Computed values

sphalerite-type AlN with B occupying 4.17% of the cation sublattice, σ = 0, single SQS configuration, Al46B2N48 by DFT-PBEsol (remark: not checked against measurements) → energy relative to the wurtzite phase 43.0 meV per formula unit
indium-doped GaN, rocksalt phase, doping level 50% of cation sites, σ = 0, single SQS configuration, Ga24In24N48 by r2SCAN+rVV10 (remark: this method missed its lab check) → energy relative to the wurtzite phase 612.0 meV per formula unit
layered hexagonal (held flat) GaN with Dy on 16.7% of the cation sites, stress-free, one quasi-random Ga40Dy8N48 cell by r2SCAN+rVV10 (remark: not checked against measurements) → energy relative to the wurtzite phase 366.3 meV per formula unit
lutetium-doped AlN, rocksalt phase, doping level 8.33% of cation sites, σ = 0, single SQS configuration, Al44Lu4N48 by HSE06 on r2SCAN+rVV10 geometries (remark: the same calculation in r2SCAN+rVV10 missed its lab check) → energy relative to the wurtzite phase 305.6 meV per formula unit
sphalerite-type GaN with Nd occupying 8.33% of the cation sublattice, σ = 0, single SQS configuration, Ga44Nd4N48 by r2SCAN+rVV10 (remark: not checked against measurements; sensitive to the k-mesh or electronic state) → energy relative to the wurtzite phase 20.8 meV per formula unit
sphalerite-type Ga0.75Sc0.25N with Al occupying 50% of the cation sublattice, σ = 0, single SQS configuration, Al24Sc12Ga12N48 by DFT (LDA) (remark: not checked against measurements) → energy relative to the wurtzite phase 71.9 meV per formula unit
zb-GaN:Ca,Zr with Ca on 16.7% and Zr on 16.7% of cation sites, σ = 0, single SQS configuration, Ga32Ca8Zr8N48 by DFT-r2SCAN (remark: not checked against measurements; sensitive to the k-mesh or electronic state) → energy relative to the wurtzite phase 49.3 meV per formula unit
Mg/Nb co-doped rocksalt GaN with 4.17% Mg and 2.08% Nb on the cation sites, σ = 0, single SQS configuration, Ga45Mg2NbN48 by DFT-r2SCAN (remark: the same calculation in r2SCAN+rVV10 missed its lab check) → energy relative to the wurtzite phase 848.7 meV per formula unit
sphalerite-type AlN with Sc occupying 8.33% of the cation sublattice, σ = 0, single SQS configuration, Al44Sc4N48 by DFT-PBEsol (remark: not checked against measurements) → energy relative to the wurtzite phase 56.0 meV per formula unit
indium-doped AlN, rocksalt phase, doping level 16.7% of cation sites, σ = 0, single SQS configuration, Al40In8N48 by DFT-r2SCAN (remark: the same calculation in r2SCAN+rVV10 missed its lab check) → energy relative to the wurtzite phase 513.6 meV per formula unit
beryllium-doped ZnO, rocksalt phase, doping level 8.33% of cation sites, σ = 0, single SQS configuration, Zn44Be4O48 by DFT-PBEsol (remark: the same calculation in r2SCAN+rVV10 missed its lab check) → energy relative to the wurtzite phase 278.5 meV per formula unit
yttrium-doped Al0.75Sc0.25N, rocksalt phase, doping level 16.7% of cation sites, σ = 0, single SQS configuration, Al28Sc12Y8N48 by DFT (LDA) (remark: the same calculation in r2SCAN+rVV10 missed its lab check) → energy relative to the wurtzite phase 56.7 meV per formula unit
Ge-doped layered hexagonal Al0.67Sc0.33N with charge-compensating cation vacancies (Ge on 12.5%, vacancies on 4.17% of cation sites), layers held flat, σ = 0, single SQS configuration, Al24Sc16Ge6N48 by DFT-r2SCAN (remark: not checked against measurements) → energy relative to the wurtzite phase 122.2 meV per formula unit
Al0.67Sc0.33N in the flat-layer P6_3/mmc-type hexagonal structure (planarity imposed), 16.7% of cation sites occupied by B, σ = 0, single SQS configuration, Al24Sc16B8N48 by DFT-r2SCAN (remark: not checked against measurements) → energy relative to the wurtzite phase 190.4 meV per formula unit
zb-AlN:Mg,Hf with Mg on 8.33% and Hf on 8.33% of cation sites, σ = 0, single SQS configuration, Al40Mg4Hf4N48 by DFT (LDA) (remark: not checked against measurements) → energy relative to the wurtzite phase 51.0 meV per formula unit
sphalerite-type Al0.83Sc0.17N with Lu occupying 8.33% of the cation sublattice, σ = 0, single SQS configuration, Al36Sc8Lu4N48 by DFT (LDA) (remark: not checked against measurements) → energy relative to the wurtzite phase 88.9 meV per formula unit
rock salt GaN with Y on 25% of the cation sites, stress-free, one quasi-random Ga36Y12N48 cell by HSE06 on r2SCAN+rVV10 geometries (remark: the same calculation in r2SCAN+rVV10 missed its lab check) → energy relative to the wurtzite phase 573.0 meV per formula unit
Al0.83Sc0.17N in the flat-layer P6_3/mmc-type hexagonal structure (planarity imposed), 2.08% of cation sites occupied by Y, σ = 0, single SQS configuration, Al39Sc8YN48 by DFT-PBEsol (remark: not checked against measurements) → energy relative to the wurtzite phase 107.9 meV per formula unit
graphitic-like hexagonal AlN (planarity enforced) with all-La cation columns along c making up 8.33% of the cation sites, Al44La4N48 supercell, zero stress by DFT (LDA) (remark: not checked against measurements) → energy relative to the wurtzite phase 251.1 meV per formula unit
Mg/Hf co-doped rocksalt GaN with 8.33% Mg and 8.33% Hf on the cation sites, σ = 0, single SQS configuration, Ga40Mg4Hf4N48 by DFT-r2SCAN (remark: the same calculation in r2SCAN+rVV10 missed its lab check) → energy relative to the wurtzite phase 677.8 meV per formula unit
sphalerite-type AlN with Yb occupying 33.3% of the cation sublattice, σ = 0, single SQS configuration, Al32Yb16N48 by DFT (LDA) (remark: not checked against measurements) → energy relative to the wurtzite phase 98.3 meV per formula unit
Mg/Hf co-doped rocksalt AlN with 12.5% Mg and 12.5% Hf on the cation sites, σ = 0, single SQS configuration, Al36Mg6Hf6N48 by HSE06 on r2SCAN+rVV10 geometries (remark: the same calculation in r2SCAN+rVV10 missed its lab check) → energy relative to the wurtzite phase 155.0 meV per formula unit
Mg/Ta co-doped rocksalt GaN with 25% Mg and 12.5% Ta on the cation sites, σ = 0, single SQS configuration, Ga30Mg12Ta6N48 by HSE06 on r2SCAN+rVV10 geometries (remark: the same calculation in r2SCAN+rVV10 missed its lab check) → energy relative to the wurtzite phase 424.0 meV per formula unit
rock salt Al0.75Sc0.25N with Be on 4.17% of the cation sites and O on 4.17% of the anion sites, stress-free, one quasi-random Al34Sc12Be2N46O2 cell by DFT-r2SCAN (remark: the same calculation in r2SCAN+rVV10 missed its lab check) → energy relative to the wurtzite phase 216.0 meV per formula unit
beryllium-substituted bulk GaN in the graphite-like hexagonal phase (sheets held planar, 18.8% of cations substituted, compensated by removing 6.25% of the nitrogen), σ = 0, single SQS configuration, Ga39Be9N45 by r2SCAN+rVV10 (remark: not checked against measurements) → energy relative to the wurtzite phase 406.9 meV per formula unit
chromium-doped AlN, rocksalt phase, doping level 25% of cation sites, σ = 0, single SQS configuration, Al36Cr12N48 by DFT (LDA) (remark: the same calculation in r2SCAN+rVV10 missed its lab check; a structure has almost no gap, so the k-mesh may be too coarse; a structure wasn't relaxed in its final electronic state; an electronic state is unsure) → energy relative to the wurtzite phase -138.0 meV per formula unit
zb-AlN:Ca,Ta with Ca on 33.3% and Ta on 16.7% of cation sites, σ = 0, single SQS configuration, Al24Ca16Ta8N48 by DFT-PBEsol (remark: not checked against measurements) → energy relative to the wurtzite phase 68.2 meV per formula unit
zinc blende GaN with Zn on 8.33% of the cation sites and Ta on 4.17% of the cation sites, stress-free, one quasi-random Ga42Zn4Ta2N48 cell by DFT-PBEsol (remark: not checked against measurements) → energy relative to the wurtzite phase 43.5 meV per formula unit
zinc blende Al0.75Sc0.25N with Zn on 8.33% of the cation sites and O on 8.33% of the anion sites, stress-free, one quasi-random Al32Sc12Zn4N44O4 cell by DFT-r2SCAN (remark: not checked against measurements) → energy relative to the wurtzite phase 97.0 meV per formula unit
Ti-substituted Al0.67Sc0.33N in the zinc blende structure, 18.8% of cation sites, charge-balanced by empty cation sites (6.25% of cation sites), σ = 0, single SQS configuration, Al20Sc16Ti9N48 by HSE06 on r2SCAN+rVV10 geometries (remark: not checked against measurements) → energy relative to the wurtzite phase 168.4 meV per formula unit
Ga0.75Sc0.25N in the flat-layer P6_3/mmc-type hexagonal structure (planarity imposed), 12.5% of cation sites occupied by B, σ = 0, single SQS configuration, Ga30Sc12B6N48 by HSE06 on r2SCAN+rVV10 geometries (remark: not checked against measurements) → energy relative to the wurtzite phase 258.4 meV per formula unit
zinc blende Al0.75Sc0.25N in which O replaces 12.5% of the anions and 4.17% of the cation sites are vacant for charge compensation, σ = 0, single SQS configuration, Al34Sc12N42O6 by r2SCAN+rVV10 (remark: not checked against measurements) → energy relative to the wurtzite phase 112.5 meV per formula unit